Simulation summary

## Ge2Si2C in #160, (0001) biaxial strain, ε = -3%
DFT-PBEsol results
calculated band gap: 0.00 eV